Task: estimate the r2SCAN meta-GGA result for Y4Zr3O12 in P-1, no. 2.
Answer: calculated band gap 4.70 eV